the wet-etch step in which aqueous OH⁻ breaks the Si-H bond of the silicon model cluster SiH(SiH3)2-H (1 further explicit water, etchant at 1 mol/L, associative path) was studied in PBE0-D3(BJ)/SMD//B3LYP-D4 (remark: this method missed its lab check; with so few waters the separated reactants lie too high, so the etchant seems too reactive), where its Gibbs energy barrier at 25 °C (largest rise from the reactants or any minimum reached first) equals 41.3 kJ/mol and its log10 of the Eyring rate per bond in s⁻¹ (25 °C, 1 mol/L of etchant) equals 5.6.
Within rev-vdW-DF2//r2SCAN+rVV10, BH3 on hydroxylated monoclinic HfO2(-111) with 2.3 terminal and 2.3 bridging OH per nm² (coverage 0.76 per nm², intact) (remark: not checked against measurements) is found to have an adsorption energy (against half a free B2H6 molecule) of -0.85 eV.
The reaction O-H* + O-MoCl4* → (O)2MoCl3* + HCl (later ligand exchange; following O-H* + MoCl5 → O-MoCl4* + HCl; the grafted Mo is bonded to one O and one OH of the surface) on amorphous SiO2 with 4.1 OH per nm² (1.45 nm² cell) was studied in RPBE//r2SCAN+rVV10 (remark: r2SCAN+rVV10 missed its lab check on barriers; a higher saddle may lie on the way; one patch of a glass that a learned potential made), where its activation barrier equals 0.71 eV, its reverse barrier (from the adsorbed products) equals 0.04 eV and its overall barrier (largest rise from any state to a later one, desorption included) equals 0.71 eV.
Within rev-vdW-DF2//r2SCAN+rVV10, the reaction [CH3S]* + MoO2Cl2 → Cl* + [CH3S]MoO2Cl at a full inhibitor layer of methanethiol (bound by MeSH → CH3S* + ½ H2; 7.8 per nm²) on clean Mo(110) surface (1.54 nm² cell) (remark: not checked against measurements) is found to have a reaction energy (from the separated reactants to the adsorbed products) of -0.52 eV and a reaction energy (from the separated reactants to the separated products) of 0.34 eV.
the gas-phase reaction SiPh(OMe)3 + NH3 → Si(NH2)(OMe)3 + C6H6 was studied in PBE0-D3(BJ) (remark: not checked against measurements; the barrier from the reactants' complex may be much higher), where its activation enthalpy at 298 K (one step, from separated reactants) equals 172.9 kJ/mol and its activation entropy at 298 K and 1 bar (one step, from separated reactants) equals -170 J/(mol K).
Within r²SCAN, an In atom (bonded to 6 O; 2.81 Å from the defect) at an O vacancy holding two H (charge 0; as two H on metals; the missing O was bonded to 1 In and 2 Ga; nearest metals Ga at 1.9 Å, Ga at 2.0 Å, In at 2.3 Å, In at 3.2 Å and Ga at 3.2 Å) in amorphous In-Ga-O with In:Ga = 3:1 (remark: not checked against measurements; a learned potential made the glass; with the core hole its sign may differ) is found to have an initial-state In 1s binding-energy shift (relative to its element's mean in the defect-free film) of 0.39 eV and an initial-state In 1s binding-energy shift (relative to the same atom without the defect) of 0.14 eV.
an O vacancy with added 2 H near the interface of orthorhombic Hf0.5Zr0.5O2(100) on amorphous SiO2 (0.3 Å into the orthorhombic Hf0.5Zr0.5O2 from interface 1) was studied in r²SCAN (remark: one site in one model; not checked against measurements), where its binding energy (positive if bound) relative to 2 separate atoms of interstitial H 2.8 Å into the amorphous SiO2 (Fermi level at mid-gap of orthorhombic Hf0.5Zr0.5O2) equals 0.47 eV and its binding energy (positive if bound) relative to 2 separate atoms of interstitial H 2.8 Å into the amorphous SiO2 (Fermi level at the CBM of orthorhombic Hf0.5Zr0.5O2) equals -0.32 eV.
The reaction RuO4 → RuO3* + O* at a full inhibitor layer of 1,2,4-triazole (bound by triazole → C2H3N3*; 3.8 per nm²), less one molecule per cell, on clean Ru(0001) surface (1.57 nm² cell) was studied in rev-vdW-DF2//r2SCAN+rVV10 (remark: not checked against measurements), where its reaction energy (from the separated reactants to the adsorbed products) equals -4.71 eV.
the reaction Ni(CH2CHCH2)Cp(g) + 13/5 Al(C2H5)3(g) → NiAl(s) + 8/5 Al(C2H5)2Cp(g) + 23/5 C2H4(g) + 33/10 H2(g) was studied in CCSD(T) with measured sublimation enthalpies and rev-vdW-DF2's formation energy of the solid, where its reaction enthalpy at 298 K equals 1.85 eV.
A Si-on-Zn substitution neighboring a Zn vacancy defect in zincite (OZn) (charge 0, atom: O with 1 Si at 1.67 Å and 3 Zn at 2.10 to 2.19 Å, 1.7 Å from the defect) was studied in r2SCAN ΔSCF (remark: such values missed their lab check), where its core-level O 1s binding-energy shift (relative to the perfect crystal) equals 1.35 eV, its initial-state part of the O 1s shift (relative to the perfect crystal) equals 0.98 eV and its final-state (screening) part of the O 1s shift (relative to the perfect crystal) equals 0.37 eV.
Within HISS, a regular near-interface Si–Si bond in SiO2/Si0.5Ge0.5(001) (Si0.5Ge0.5 pseudomorphic to Si) (1.6 Å into the Si0.5Ge0.5 from interface 1, total charge 0, reaction: Si-Si + HF → Si-F + H-Si) (remark: one path at one site in one model; the products have a lower arrangement; not checked against measurements) is found to have a reverse barrier of 1.88 eV and a reaction energy (final less initial state) of 0.32 eV.
An O atom (bonded to Ru) of intact adsorbed RuO4 on amorphous Si3N4 with 4.3 NH2 and 4.3 NH per nm² (coverage 0.86 per nm²) was studied in r2SCAN on r2SCAN+rVV10 geometries (remark: one small patch, and a learned potential made the glass; the surface is metastable, as it has a lower form; a bond of the surface opens; less sure, as electrons probably drifted into a level that the hole pulls down), where its Bader charge of O (with the core hole, counting its charge) equals -0.46 e, its local spin moment of O (with the core hole) equals -0.02 μB and its adsorbate's gain of Bader electrons with the core hole (which overstates the charge transfer) equals 0.60.